Q: What does HSE06 ΔSCF on r2SCAN+rVV10 geometries give for a surface O atom (bonded to Ga, and to Zn of the adsorbate; 0.7 Å above the adsorbate-free surface's top heavy atom) beside the adsorbed product of the step O-H* + O-ZnEt* → (O)2Zn* + C2H6 (earlier: ZnEt2 binds at O-H and loses Et as C2H6) on amorphous InGaZnO4 with 6.9 OH per nm² (coverage 0.86 per nm²) (remark: its lab check passed, but had no case like this; one small patch, and a learned potential made the glass; the surface is metastable, as it has a lower form; the product may have lower forms)?
A: The core-level O 1s binding energy (from the vacuum level of the adsorbate-free surface, calibrated to one measured line) is 534.73 eV and the core-level O 1s binding-energy shift (relative to the substrate's own line) is 0.19 eV.

Q: What does rev-vdW-DF2 give for the reaction SiHN(CH3)2* → N(CH3)2* + SiH* on Ni/Si-terminated NiSi(111)?
A: The N-Si distance in the transition state (breaking bond) is 2.64 Å, the magnitude of the transition state's imaginary frequency (rigid slab) is 19 cm-1, the net Bader charge on the adsorbate in the transition state is -0.58 e and the zero-point correction to the forward barrier is -0.04 eV.